{"formula": "orthorhombic BeSiN₂", "xc": "AM05", "formation energy [eV per atom]": -1.24}